Calculated properties

formula  system  theory  remark  result
H2 on ethylbenzene-modified Mo(110) (1.1 ethylbenzene molecules nm⁻²)  1.75 nm² cell, PhEt: ethylbenzene  optB88-vdW//rev-vdW-DF2  the same calculation in rev-vdW-DF2 missed its lab check on clean surfaces; it may split as it lands  adsorption energy (negative if bound) -0.34 eV
adsorbed RuO4 on Al-terminated RuAl(100) carrying 22.3 pre-adsorbed Ru per nm²  lateral cell area: 1.07 nm²  rev-vdW-DF2  this method missed its lab check on clean surfaces; the program warned about an electronic state; it may split as it lands; the layer is metastable  adsorption energy (negative if bound) -8.45 eV
SiMe3(NMe2) adsorbed on Si(111), with one Cl on each top Si atom  0.87 intact molecules per nm²  ωB97M-V//r2SCAN+rVV10  not checked against measurements  adsorption energy (negative if bound) -0.49 eV
AlCpI2 adsorbed on Al/Ir-terminated IrAl(110)  -  RPBE//rev-vdW-DF2  the same calculation in rev-vdW-DF2 missed its lab check; some starts fell apart, so it may be short-lived  adsorption energy (negative if bound) -1.67 eV; formation energy (against Al(s), CH4(g), HI(g) and H2(g)) 2.94 eV
BH2Br on W(110)  -  rev-vdW-DF2  this method missed its lab check  adsorption energy (negative if bound) -3.08 eV; formation energy (against BH3(g), HBr(g) and H2(g)) -3.93 eV
SiBr4 on fluorinated m-HfO2(-111), surface F density 18.3 × 10¹⁴ cm⁻²  0.76 intact molecules per nm²  rev-vdW-DF2//r2SCAN+rVV10  not checked against measurements; the surface is metastable, as it has a lower form  adsorption energy (negative if bound) -0.39 eV
PH3 on α-cristobalite SiO2(101) with 4.9 F/nm²  0.61 intact molecules per nm²  r2SCAN+rVV10  not checked against measurements  adsorption energy (negative if bound) -0.25 eV
SiCl4 on unpassivated, bare Ir(111)  0.98 intact molecules per nm²  RPA@PBEsol//r2SCAN+rVV10  not checked against measurements; at best metastable, as a reacted form is lower in r2SCAN+rVV10  adsorption energy (negative if bound) -0.37 eV
CO_ad on N-term. ε-TaN(10-11)  -  RPBE//rev-vdW-DF2  the same calculation in rev-vdW-DF2 missed its lab check  adsorption energy (negative if bound) -1.22 eV; formation energy (against CH4(g), H2O(g) and H2(g)) 1.50 eV
EtNH2 adsorbed on bare TiN(100)  0.86 intact molecules per nm²  rev-vdW-DF2  the same calculation in r2SCAN+rVV10 missed its lab check  adsorption energy (negative if bound) -1.04 eV
CO on Si0.5Ge0.5(100)-(2×1):H, one H on every dimer atom  0.82 intact molecules per nm²  r2SCAN+rVV10  not checked against measurements; one random arrangement of the alloy; at best metastable, as a reacted form is lower in r2SCAN+rVV10  adsorption energy (negative if bound) -0.16 eV
EtOH adsorbed on fluorinated wurtzite ZnO(10-10), with 11.9 F per nm²  0.75 intact molecules per nm²  HSE06-D3//r2SCAN+rVV10  not checked against measurements; the surface is metastable, as it has a lower form  adsorption energy (negative if bound) -0.98 eV
SiH2(NHtBu)2 adsorbed on Ge(100)-(2×1), with one H on each dimer atom  coverage 0.39 per nm², intact  ωB97M-V//r2SCAN+rVV10  not checked against measurements  adsorption energy (negative if bound) -0.67 eV
B2H6 adsorbed on amorphous Si3N4 with 4.3 NH2 and 4.3 NH per nm²  coverage 0.86 per nm², intact  RPBE-D3//r2SCAN+rVV10  not checked against measurements; one small patch, and a learned potential made the glass; the surface is metastable, as it has a lower form; at best metastable, as a reacted form is lower in r2SCAN+rVV10  adsorption energy (negative if bound) -0.41 eV
pyridine adsorbed on diamond(100)-(2×1), with one H on each dimer atom  0.99 intact molecules per nm²  RPBE-D3//r2SCAN+rVV10  not checked against measurements  adsorption energy (negative if bound) -0.38 eV
EtSH adsorbed on bare β-Ga2O3(010)  0.73 intact molecules per nm²  ωB97M-V//r2SCAN+rVV10  not checked against measurements; the surface is metastable, as it has a lower form; at best metastable, as a reacted form is lower in r2SCAN+rVV10  adsorption energy (negative if bound) -1.60 eV
N2O adsorbed on a bare amorphous InGaZnO4 slab  0.86 intact molecules per nm²  r2SCAN+rVV10  not checked against measurements; one small patch, and a learned potential made the glass  adsorption energy (negative if bound) -0.63 eV
HfCp2Me2 adsorbed on hydroxylated monoclinic ZrO2(-111), with 4.5 bridging OH per nm²  0.75 intact molecules per nm²  r2SCAN+rVV10  not checked against measurements; a bond of the surface opens  adsorption energy (negative if bound) -1.07 eV
MoF6 adsorbed on hydroxylated anatase TiO2(001), with 4.7 terminal OH per nm²  coverage 0.78 per nm², intact  RPA@PBEsol//r2SCAN+rVV10  not checked against measurements; the real surface's reconstruction is left out; at best metastable, as a reacted form is lower in r2SCAN+rVV10  adsorption energy (negative if bound) -1.17 eV
HfI4 on am-Al2O3 with a surface OH concentration of 7.2×10¹⁴ cm⁻²  0.90 intact molecules per nm²  r2SCAN+rVV10  not checked against measurements; one small patch, and a learned potential made the glass; the surface is metastable, as it has a lower form; a bond of the surface opens  adsorption energy (negative if bound) -2.28 eV
CH2CHOH on Ru(0001)  -  optB88-vdW//rev-vdW-DF2  the same calculation in rev-vdW-DF2 missed its lab check  adsorption energy (negative if bound) -1.41 eV; formation energy (against CH4(g), H2O(g) and H2(g)) 1.50 eV
F adatom on Si-terminated Mo5Si3(110)  -  optB88-vdW//rev-vdW-DF2  the same calculation in rev-vdW-DF2 missed its lab check  adsorption energy (negative if bound) -5.02 eV; formation energy (against HF(g) and H2(g)) -1.23 eV
H2S adsorbed on 4H-SiC(000-1) with monolayer H termination of the top C atoms  1.02 intact molecules per nm²  RPA+rSE@PBEsol//r2SCAN+rVV10  not checked against measurements  adsorption energy (negative if bound) -0.15 eV
CH3 on δ-Ni2Si(100), Ni-terminated, in the b < a < c axis setting  -  rev-vdW-DF2  this method missed its lab check  adsorption energy (negative if bound) -2.18 eV; formation energy (against CH4(g) and H2(g)) 0.28 eV